According to r²SCAN-D4//ωB97X-D3(BJ), the gas-phase dissociative electron attachment e⁻ + nPrCHO → CH2CH2CHO⁻ + CH3 (parent molecule: butanal) (remark: not checked against measurements) has a thermochemical threshold energy at 0 K of 2.74 eV.
According to LAK on r²SCAN geometries, a Ga atom (bonded to 4 O; 3.74 Å from the defect) at an O vacancy holding one H (charge -1; as H on metal; the missing O was bonded to 2 Ga and 2 Zn; nearest metals Ga at 1.1 Å, Ga at 1.7 Å, Zn at 2.5 Å, Ga at 3.2 Å and Zn at 3.4 Å) in non-crystalline Ga-Zn oxide of metal composition Ga:Zn = 2:1 (remark: such values missed their lab check; a learned potential made the glass; metals trap two of the electrons, and in HSE06 such forms are almost never as stable as charge +1; includes a lasting rearrangement of the glass) has a quadrupole coupling C_Q of ⁷¹Ga of -18.7 MHz.
According to RPBE ΔSCF on r²SCAN+rVV10 geometries, an N atom (bonded to H and 2 C, and to Si of the surface) of intact adsorbed HNEt2 on bare CoSi2(111), ending in a Si-Co-Si trilayer (coverage 0.91 per nm²) (remark: not checked against measurements) has a core-level N 1s binding-energy shift (relative to N bonded to H and 2 C in gaseous HNEt2, after adding the adsorbate-free surface's work function) of 1.16 eV.
At the PBEsol on r²SCAN geometries level, Mo diffusion by exchange with a vacancy in AlNTi2 (P63/mmc) (substituting for Al, as a complex with a vacant Al site) (remark: not checked against measurements; activation energies built on it missed their lab check) shows a migration barrier (within the (001) plane) of 0.90 eV and a top of the highest hop in which the guest moves (above the lowest guest-vacancy pair) of 0.90 eV.
At the transition-state theory on rev-vdW-DF2//r²SCAN+rVV10 level, the reaction O-H* + InMe3 → O-InMe2* + CH4 (InMe3 = trimethylindium) on non-crystalline SiO2 with 4.1 surface OH groups per square nanometer (1.45 nm² surface unit cell, gas-phase pressure of 10 Pa) (remark: this method missed its lab check on sticking probabilities; one patch of a glass that a learned potential made; the slab has a lower form) shows a log10 of the net rate per site in s⁻¹, ignoring competing reactions (150 °C) of 4.2, a log10 of the net rate per site in s⁻¹, ignoring competing reactions (250 °C) of 3.7, a log10 of the net rate per site in s⁻¹, ignoring competing reactions (350 °C) of 3.0 and a log10 of the net rate per site in s⁻¹, ignoring competing reactions (450 °C) of 2.5.
At the hybrid DFT (HSE06) level, hydrogen interstitial (H_i) in amorphous In-Zn oxide with In:Zn = 1:5 (mean over 10 sites with 2 Zn around the site, Fermi level at the conduction band minimum, against ½H2) (remark: a learned potential made the glass; not checked against measurements) shows a formation energy (charge -1, counting only the hydride at -1) of 1.18 eV.
According to LC-ωPBE-D3(BJ)/SMD//B3LYP-D4, the aqueous cleavage of the Si-O bond of Si(OH)3-OSiH3 (a cluster model of SiO2) by water (helped by acetic acid) (3 extra explicit H2O, [etchant] = 1 M, associative alternative to the lowest pathway found) (remark: this method missed its lab check) has a Gibbs energy barrier at 25 °C (largest rise from the reactants or any minimum reached first) of 77.9 kJ/mol.
At the DFT (r2SCAN) level, As on N's site at the threading screw (c-type) dislocation in GaN (P63mc) (Burgers vector [0001], line along [0001], lowest core structure found, one defect per 10.4 Å of line) (remark: this method missed its lab check in Si) shows a binding energy to the dislocation (positive if they attract, Fermi level 1.02 eV above the valence band) of 3.61 eV and a binding energy to the dislocation (positive if they attract, Fermi level 2.25 eV above the valence band) of 3.15 eV.